| Formula | Symmetry | Case | Theory | Remark | Result | experiment |
|---|---|---|---|---|---|---|
| GaSiTe | R-3m, No. 166 | - | an optimally tuned hybrid with spin-orbit coupling | - | computed band-gap energy 1.02 eV | - |
| Fe4Al3Si | R-3m, No. 166 | nonmagnetic calculation | DFT (r2SCAN) | - | cell volume per atom 11.1 Å^3/atom | - |
| NiZr2N2 | I4/mmm | (110) surface | DFT (r2SCAN) | on (110), N next to Zr, H to Ni and Zr | DFT-r2SCAN reaction barrier for NH3 dissociation from the adsorbed molecular precursor 0.85 eV; r2SCAN dissociative adsorption energy of NH3 (adjacent fragments) -1.36 eV; NH3 dissociation TS energy (r2SCAN) -0.117 eV | - |
| 2H-silicon carbide | P63mc, No. 186 | - | DFT (r2SCAN) | - | electronic contribution to the dielectric constant from r2SCAN 6.58 | electronic permittivity 6.84 (2H, along c) |
| Hf2Al | I4/mcm, No. 140 | - | RPBE | - | DFT (RPBE) adsorption energy for O* -2.956 eV | - |
| KGd(CO3)2 | C2/c | - | r2SCAN+rVV10 | the magnetic order is undecided | site magnetic moment (max.) 6.87 μB; μ_0M_s 0.00 T; energy gain of the FM state over the most stable alternative spin configuration 0.0 meV per magnetic atom | - |
| Sr3GeO5 | I4cm, No. 108 | - | r2SCANh | - | cell volume per atom 14.7 Å^3/atom | - |
| ZnInAlO4 | Imma, No. 74 | - | DFT (r2SCAN) | - | G 83 GPa; elastic modulus 216 GPa | - |
| CoIr | P-6m2, No. 187 | nonmagnetic calculation | DFT (r2SCAN) | - | density ρ 16.88 g/cm³; cohesive energy per atom 5.66 eV atom⁻¹; density of states at the Fermi energy 2.069 per eV per atom | - |
| Ag3CuTa8F48 | P-1, No. 2 | - | r2SCAN+D4 | the magnetic order is undecided | site magnetic moment (max.) 0.80 μB; μ_0M_s 0.05 T | - |
| magnesium hexafluorotitanate | R-3, No. 148 | - | DFT (r2SCAN) | - | computed band-gap energy 5.36 eV | - |
| LiY18Cu5Si6S42 | R3, No. 146 | - | r2SCANh | - | ΔEf -1.83 eV atom⁻¹ | - |
| Y2RuO6 | P21/c, No. 14 | - | r2SCAN+rVV10 | - | ΔEf -2.60 eV atom⁻¹ | - |
| SnVO4 | I41md, No. 109 | - | r2SCAN+U | - | cell volume per atom 11.0 Å^3/atom | - |
| Fe7Ni | Im-3m | - | DFT (r2SCAN) | - | bulk modulus K 192 GPa | - |
| La3Ir2Cu | Pnma, No. 62 | - | RPBE | - | DFT (RPBE) adsorption energy for N* -1.06 eV | - |
| Sr3Sb4 | Fdd2, No. 43 | (010) slab | r2SCAN+rVV10 | - | γ_surf 0.58 J/m² | - |
| indium monosulfide | Pnnm, No. 58 | Pd-on-In substitution (PdIn) | the study of a defect (r2SCAN, against HSE06's band edges) | - | defect formation energy at mid-gap under the most favorable growth conditions 2.78 eV | - |
| Sb2Se2S | Pnma, No. 62 | - | r2SCAN+rVV10 | - | cell volume per atom 27.2 Å^3/atom | - |
| NdFe4B4 | P42/n, No. 86 | (110) slab | RPBE | - | RPBE-calculated adsorption energy E_ads for COOH -1.99 eV; RPBE-calculated adsorption energy E_ads for HCOO -2.68 eV; E_ads(COOH) − E_ads(HCOO) (RPBE) 0.687 eV | - |
| YPd2Ga | Pnma, No. 62 | (101) slab | RPBE | on (101), next to Pd and Y | E_ads(dissociated H2S, adjacent fragments, RPBE) -1.73 eV | - |
| LaAl5 | P6/mmm, No. 191 | - | DFT (r2SCAN) | - | G 37 GPa; elastic modulus 95 GPa | - |
| AcBiO3 | P21/c, No. 14 | - | r2SCAN+rVV10 | - | ΔEf -2.53 eV atom⁻¹ | - |
| Ba4MgSi2N6 | Fddd | - | hybrid DFT (HSE06) | - | ΔEf -0.99 eV atom⁻¹ | - |
| Ca3AlSb3 | Pnma, No. 62 | - | G0W0@r2SCAN (with r2SCAN's spin-orbit coupling added) | - | computed Eg^dir (G0W0+SOC) 0.93 eV; computed direct QP gap minus fundamental QP gap (G_0W_0, SOC included) 0.00 eV | - |
| ordered Hf0.5Ti1.5Si | Fmm2, No. 42 | - | DFT (r2SCAN) | - | magnetic moment 0.00 μ_B/atom | - |
| Li3In | Fm-3m, No. 225 | - | r2SCAN+rVV10 | - | bulk modulus K 26 GPa | - |
| LiLa3Ga10 | Pmmm, No. 47 | - | r2SCAN+rVV10 | - | bulk modulus K 73 GPa | - |
| Au2HfIn | Fm-3m, No. 225 | - | DFT (r2SCAN) | - | bulk modulus K 145 GPa | - |
| ordered In0.5Ga0.5N | I-42d, No. 122 | Mn-on-Ga substitution (MnGa) | the study of a defect in HSE06 (in r2SCAN's lattice) | - | donor level below the CBM (HSE06) 0.56 eV; distance of the deepest charge transition level from the closer band edge, calculated with HSE06 0.56 eV | - |
| Sc8Si7O24(AsO4) | Cm, No. 8 | - | r2SCAN0 | the magnetic order is undecided | site magnetic moment (max.) 0.21 μB; μ_0M_s 0.02 T | - |
| Sr7CuW16O48 | P1, No. 1 | - | r2SCAN+U | - | cell volume per atom 14.3 Å^3/atom | - |